With PBE, we obtain for an atomically thin sheet of Ga6Te2SeS3 an electron affinity χ of 4.0 eV.
Calculations on the ordered GaP0.5As0.5(110) surface in Pmc2_1, No. 26 (3.4 Å slab) with RPBE yield an electron affinity χ of 3.1 eV.